{"compound": "NiPtSi2", "space_group": "Pmn21", "method": "PBEsol", "D(E) averaged from about 0.4 eV below to about 0.4 eV above E_F [states/eV per atom]": 0.281, "shear modulus (VRH average) [GPa]": 80.47, "E_VRH [GPa]": 211.2, "alloy formation enthalpy from the Pnma parent compounds NiSi and PtSi [meV/atom]": 15.35, "polycrystalline Poisson's ratio ν (Hill average)": 0.312, "polycrystalline P-wave velocity [km/s]": 5.551}
{"compound": "monoclinic hafnia", "system": "Y(Hf), 12.5% Y", "method": "PBE0", "computed highest occupied to lowest unoccupied eigenvalue gap [eV]": 0.000}
{"compound": "ordered Mg0.5Cd0.25Zn0.25O", "space_group": "P3m1", "system": "P(O) (next to 1 Cd and 3 Zn), 1 in 16", "method": "r²SCAN", "energy of substitution [eV]": 4.2}
{"compound": "ordered Ta0.8Nb0.2C", "system": "(001)-cut slab, about 9 Å thick", "method": "BEEF-vdW", "remark": "doubtful", "D(E) averaged from about 0.2 eV below to about 0.2 eV above E_F [states/eV per atom]": 0.313}